At the hybrid DFT (HSE06) level, La5Si3O13 (P63/m) shows a computed band gap of 0.47 eV.
According to r²SCAN+rVV10, Na3NpSb2Se6 (No. 12) has a computed band gap of 1.20 eV.
At the GW (G₀W₀@r²SCAN) level, carlfriesite (CaTe3O8) shows a computed band gap of 4.29 eV.
At the DFT (r2SCAN) level, Y2Au4ZnAl3 intermetallic (No. 115) shows a computed band gap of 0.00 eV.
According to hybrid DFT (HSE06), KH3PO3F (P21/c) has a computed band gap of 8.49 eV.
According to r²SCAN+rVV10, AgTlPo (No. 62) has a computed band gap of 0.36 eV.
At the hybrid DFT (HSE06) level, CsTlIBr (R3m) shows a computed band gap of 3.86 eV.
According to DFT (r2SCAN), LaScMn2Si2C (Cm) has a computed band gap of 0.00 eV.
At the hybrid DFT (HSE06) level, MgPt3O8 (magnesium platinum oxide) (No. 166) shows a computed band gap of 0.00 eV.
At the DFT (r2SCAN) level, Pd5Te7 (palladium telluride) (No. 12) shows a computed band gap of 0.00 eV.
According to hybrid DFT (HSE06), C13H11ClF2N2O3 (No. 2) has a computed band gap of 3.57 eV.
According to hybrid DFT (HSE06), germanium monosulfide (No. 38) has a computed band gap of 0.00 eV. In the lab, GeS (phase not stated) shows a band gap of 1.65 eV (direct).
At the hybrid DFT (HSE06) level, MnTiS4 (P2/m) shows a computed band gap of 0.48 eV.
At the hybrid DFT (HSE06) level, BaSr5S6 (barium strontium sulfide) (No. 12) shows a computed band gap of 3.36 eV.
According to DFT (r2SCAN), terbium(III) selenide (No. 62) (remark: 4f levels left out) has a computed band gap of 0.64 eV.
At the hybrid DFT (HSE06) level, CsNb6I11 (P6322) shows a computed band gap of 1.24 eV.